Computed values

compound, case, method, remark, result
porous organosilicate glass (SiCOH) with two methyl groups to three Si (modelled as Si27C18O45H54), "one CH4 molecule, at one cell's bottleneck, centred 2.71 Å from the nearest atom of the undisturbed glass, closest contact H to H 2.41 Å", r2SCAN on r2SCAN+rVV10 geometries, "not checked against measurements; the glass is a bond-switching model; the gas only turns or shifts at the saddle; one of the path's saddles is unconfirmed, so the barrier may be too low; a lower path may be missing", "barrier to permeation (highest point of the easiest path through the glass, relative to the free gas) 0.00 eV; barrier to diffusion (highest point of the easiest path through the glass, relative to the lowest site) 0.08 eV"
interstitial H in a stack of orthorhombic Hf0.5Zr0.5O2 between TiN(111) electrodes, "8.0 Å from the electrode's outer plane at interface 1, in the orthorhombic Hf0.5Zr0.5O2, 6.3×10¹³ per cm²", r²SCAN, one site in one model; includes a wider rearrangement of the stack; far spins add noise; only one void was searched; not checked against measurements, formation energy at the electrode's Fermi level (against H2 molecules) 0.36 eV
W_i within the layer of freestanding monolayer WSe2 (2H phase) under a biaxial compressive strain of 2%, -, HSE, -, most stable charge with Fermi level in mid gap 0.00 e; highest stable charge 1 e; lowest stable charge 0.00 e
two-atom system of uncharged B and Te in free space, "lowest state found, referenced to the free atoms", scalar-relativistic MP2, not checked against measurements, interaction energy (1.6 Å apart) -1.533 eV; interaction energy (1.8 Å apart) -3.723 eV